KLa2NbO6 (C2/m) by PET-MAD-S 1.6 (machine-learned potential) → cell volume per atom 15.7 A^3/atom
AlNi2V (Fm-3m) by MACE-MPA-0 (machine-learned potential) → cell volume per atom 12.1 A^3/atom